Calculated properties

We ran MACE-MPA-0 (machine-learned potential) on K<sub>2</sub>TaRuO<sub>6</sub> (Fm-3m) and found that its Hill-averaged shear modulus G<sub>H</sub> is 85.51 GPa, its Young's modulus E in the Hill approximation is 218.9 GPa, its C<sub>11</sub> is 322.9 GPa, its C<sub>12</sub> is 87.66 GPa, its C<sub>44</sub> is 68.94 GPa and its isotropic Poisson ratio (VRH) is 0.280.